Formula, System, Method, Remark, C_Q (e²qQ/h) of ¹⁷O [MHz], EFG asymmetry parameter η
"a-InGaZnO4 (low density, 5.24 g/cc)", "O atom (bonded to 1 In, 2 Ga and 1 Zn at 1.89 to 2.35 Å), non-defective cell, melt-quench realization 5", DFT (r2SCAN), such values missed their lab check; a learned potential made the glass, -2.64, 0.87